With r2SCAN molecular dynamics, we obtain for a PKA on the P sublattice of InP (F-43m) (one 14.3 eV recoil event along [0.75 0.4 1] in a 144-atom cell at 0 K, 4-fold coordinated by In, launched 54° from the vector to a bonded neighbour, initial line of flight passing 1.4 Å from the P atom 3.9 Å ahead) a residual In vacancy count of 0.00, a residual P vacancy count of 1, a final count of defect atoms (interstitials + shifted atoms + antisites) of 1, a like-atom replacement count of 0.00 and a final PKA distance d$_{final}$ from its starting site of 5.9 Å.